DFT results

formula, method, remark, result
amorphous Sn₁₅.₇Si₁₀.₁Ga₉.₁O₆₅.₂, r2SCAN+rVV10, a learned potential made the glass, mass density (ρ) 4.828 g/cm³; Young's modulus (Y) 93.4 GPa; mean coordination of the cations 4.88; avg. bond length 1.916 angstrom; formation energy per atom -2.11 eV per atom
amorphous IGTO (Sn:Ga:In = 80:10:10), r2SCAN+rVV10, a learned potential made the glass, mass density (ρ) 6.473 g/cm³; Young's modulus (Y) 129 GPa; mean coordination of the cations 5.76; avg. bond length 2.060 angstrom; formation energy per atom -1.77 eV per atom
amorphous Hf₂₅.₈Ba₁₂.₁O₅₉N₃.₁, r2SCAN+rVV10, a learned potential made the glass, mass density (ρ) 7.781 g/cm³; Young's modulus (Y) 95.0 GPa; mean coordination of the cations 6.36; avg. bond length 2.351 angstrom; formation energy per atom -3.50 eV per atom
amorphous Si₂₁.₂Ge₁₀.₂P₁.₇O₆₆.₉, r2SCAN+rVV10, a learned potential made the glass, mass density (ρ) 2.707 g/cm³; Young's modulus (Y) 60.3 GPa; mean coordination of the cations 4.01; avg. bond length 1.658 angstrom; formation energy per atom -2.54 eV per atom
amorphous copper-nitrogen (68 at.% Cu and 32 at.% N), DFT (r2SCAN), a learned potential made the glass, mass density (ρ) 5.951 g/cm³; average coordination number Z 8.11; avg. bond length 2.404 angstrom; formation energy per atom 0.451 eV per atom
amorphous In₂₆.₆Ga₄.₉Sn₄.₆W₁.₉O₆₂, r2SCAN+rVV10, a learned potential made the glass, mass density (ρ) 6.734 g/cm³; Young's modulus (Y) 108 GPa; mean coordination of the cations 5.51; avg. bond length 2.105 angstrom; formation energy per atom -1.85 eV per atom
"amorphous germanium-tellurium-sulfur (9 at.% Ge, 71 at.% Te and 20 at.% S)", r2SCAN+rVV10, a learned potential made the glass, mass density (ρ) 5.101 g/cm³; Young's modulus (Y) 19.7 GPa; average coordination number Z 2.37; avg. bond length 2.654 angstrom; formation energy per atom 0.0278 eV per atom
"molybdenum-tungsten-silicon glass (57 at.% Mo, 12 at.% W and 31 at.% Si)", DFT (r2SCAN), a learned potential made the glass, mass density (ρ) 9.474 g/cm³; average coordination number Z 12.4; avg. bond length 2.792 angstrom; formation energy per atom -0.0284 eV per atom